Calculated properties

Q: What does r2SCAN give for Hf$_3$Co$_8$In (space group P3m1, No. 156)?
A: The mean Bader basin volume (Hf) is 13.5 Å³, the mean Bader basin volume (Co) is 13.3 Å³ and the mean Bader basin volume (In) is 16.9 Å³.

Q: What does r2SCAN give for NaIrTl$_2$H$_6$ (space group P$\bar{3}$m1, No. 164)?
A: The mean Bader basin volume (Na) is 9.8 Å³, the mean Bader basin volume (Ir) is 18.5 Å³, the mean Bader basin volume (Tl) is 33.6 Å³ and the mean Bader basin volume (H) is 8.5 Å³.

Task: estimate the r2SCAN+rVV10 result for C$_{16}$H$_{12}$CdN$_{10}$S$_2$ (space group P$\bar{1}$, No. 2).
Answer: mean Bader basin volume (Cd) 15.4 Å³, mean Bader basin volume (C) 9.8 Å³, mean Bader basin volume (N) 15.3 Å³, mean Bader basin volume (H) 6.0 Å³ and mean Bader basin volume (S) 29.9 Å³

Task: estimate the r2SCAN result for AgZnGaF$_6$ (space group P$\bar{3}$1c, No. 163).
Answer: mean Bader basin volume (Ag) 20.4 Å³, mean Bader basin volume (Zn) 8.8 Å³, mean Bader basin volume (Ga) 6.5 Å³ and mean Bader basin volume (F) 14.4 Å³